DFT results

1. the aqueous cleavage of the Si-H bond of Si(SiH3)3-H (a cluster model of silicon) by water, 2 further explicit waters, in pure water, direct path with no adduct: ωB97M-V/SMD//B3LYP-D4 (remark: this method missed its lab check) gas-phase electronic component of the free-energy barrier at 25 °C 122.4 kJ mol⁻¹, continuum solvation contribution to the Gibbs energy of activation at 25 °C -8.6 kJ mol⁻¹, zero-point component ΔE_ZPE of the Gibbs activation energy at 25 °C -3.9 kJ mol⁻¹, thermal contribution to the activation enthalpy (excluding zero-point energy) at 25 °C -5.2 kJ mol⁻¹, −TΔS‡ at 25 °C 53.2 kJ mol⁻¹
2. Ge–O bond cleavage in Ge(OH)₂F-OSiH₃ (a cluster model of SiGe oxide) by H₃PO₄ in aqueous solution, 3 extra explicit H2O, [etchant] = 1 M, associative pathway: ωB97M-V/SMD//B3LYP-D4 (remark: this method missed its lab check) gas-phase electronic component of the free-energy barrier at 25 °C 87.9 kJ mol⁻¹, continuum solvation contribution to the Gibbs energy of activation at 25 °C -36.7 kJ mol⁻¹, zero-point component ΔE_ZPE of the Gibbs activation energy at 25 °C 3.0 kJ mol⁻¹, thermal contribution to the activation enthalpy (excluding zero-point energy) at 25 °C -1.2 kJ mol⁻¹, −TΔS‡ at 25 °C 3.9 kJ mol⁻¹